{"compound": "ScSnH", "space_group": "P-6m2", "method": "derived from r²SCAN, and from the RPA on the lowest face (on RPBE's orbitals, with r²SCAN's relaxation)", "Griffith toughness by the RPA [MPa √m]": 0.498}
{"compound": "trigonal GaAlN2", "space_group": "P3m1, No. 156", "method": "derived from r²SCAN, and from the RPA on the lowest face (on RPBE's orbitals, with r²SCAN's relaxation)", "Griffith toughness by the RPA [MPa √m]": 1.154}